{"formula": "MgPd5", "sg": "Cmmm, No. 65", "case": "at 1.5 GPa", "xc": "MS2", "density of states N(E) averaged over approximately EF ± 0.2 eV [states/eV per atom]": 0.954}
{"formula": "Nb8Ni3Ru", "sg": "C2/m", "case": "-3% biaxial strain in the (001) plane, other dimensions held", "xc": "PBEsol", "density of states N(E) averaged over approximately EF ± 0.4 eV [states/eV per atom]": 0.921, "total energy per atom referenced to zero strain [meV atom⁻¹]": 40.35, "mean in-plane stress σ∥ (positive = tensile) [GPa]": -14.94}
{"formula": "K2SCl6", "sg": "C2/m, No. 12", "xc": "HISS", "remark": "doubtful", "average electron effective mass [mₑ]": 0.50}
{"formula": "Cu2CdPbS4", "sg": "I-42m, No. 121", "xc": "HSE06", "remark": "doubtful", "computed min. direct gap [eV]": 0.282}
{"formula": "V5Zn", "sg": "Cmmm, No. 65", "xc": "vdW-DF", "density of states N(E) averaged over approximately EF ± 0.2 eV [states/eV per atom]": 1.199}
{"formula": "Cu2PbTe3", "sg": "Cm", "xc": "r²SCAN", "atomic volume [Å^3/atom]": 29.8}
{"formula": "Rb2SCl4IBr", "sg": "I4mm, No. 107", "xc": "HSE06", "lowest optical phonon frequency at Γ (imaginary shown as negative) [cm^-1]": 11.96}
{"formula": "Pt2ZrS4Te2", "sg": "P3m1, No. 156", "xc": "rVV10", "ρ_calc [g/cm^3]": 7.018, "mean nearest-neighbour distance [Å]": 2.573, "lattice parameter a [Å]": 3.766, "c [Å]": 16.66, "mean first-shell distance at the Pt site [Å]": 2.481}
{"formula": "CuTiGe", "sg": "I4/mmm", "xc": "PBEsol", "B0 [GPa]": 150}
{"formula": "SrLa2SnO6", "sg": "R-3, No. 148", "case": "-4.5% axial strain along [11-20] at fixed cross-section", "xc": "r²SCAN", "lowest optical phonon frequency at Γ (imaginary shown as negative) [cm^-1]": 91.78, "mean high-frequency relative permittivity": 4.063, "static refractive index n(0) averaged over directions": 2.016}
{"formula": "AlBAs2", "sg": "P-4m2, No. 115", "case": "under biaxial strain of +1% in the (001) plane", "xc": "r²SCAN", "lowest optical phonon frequency at Γ (imaginary shown as negative) [cm^-1]": 133.2, "isotropic average of the lattice thermal conductivity tensor at 300 K [W m⁻¹ K⁻¹]": 78.97, "300 K lattice thermal conductivity (LTC) transverse to the c axis [W m⁻¹ K⁻¹]": 83.07, "κph ∥ c at 300 K [W m⁻¹ K⁻¹]": 70.76, "orientation-averaged phonon thermal conductivity at 300 K for isotopically pure material [W m⁻¹ K⁻¹]": 80.12}
{"formula": "Al7P3As2Sb2", "sg": "R3m, No. 160", "case": "at the lattice parameters of Ga7P3As2Sb2", "xc": "AK13", "computed Eg [eV]": 1.39}